- In substituting for Hf near the a-HfO2/a-InGaZn4O7 interface, a-HfO2 side, 2.6 Å from interface 1, site with 7 O nearest neighbors: r²SCAN (remark: one site in one model; a metastable level in HSE06; involves a charge at which the stack's own anions bond to each other; the same calculation in HSE06 missed its lab check) (+1/0) charge transition level above the VBM of amorphous InGaZn4O7 0.65 eV
- N substituting for O near the a-Al2O3/a-InGaZn4O7 interface, a-Al2O3 side, 2.3 Å from interface 1, site with 4 Al nearest neighbors: HISS (remark: one site in one model; the glass itself may hold the carrier; includes a wider rearrangement of the stack; not converged with the cell's size; the same calculation in HSE06 missed its lab check) (+5/+4) charge transition level above the VBM of amorphous InGaZn4O7 0.79 eV